Computed values

With LDA, we obtain for the rock-salt VC (001) surface (10.3 Å film) a calculated band-gap energy of 0.00 eV. When bulk VC (NaCl type, Fm-3m) is measured, the band gap is 0 eV (a metal, no gap).